When Al₂Se₂S in Cm is calculated with rVV10, the directional harmonic mean hole mass ⟨1/mh*⟩⁻¹ is 0.705 m₀. We ran DFT-HSE06 on Al₃BP₃As in Pmm2 (under biaxial strain of -0.5% in the (001) plane) and found that its calculated electronic band gap is 1.34 eV.